At the PBEsol level, rock-salt SrTe in Fm-3m (remark: without LO-TO splitting) shows a top zone-centre optical mode of 119 1/cm.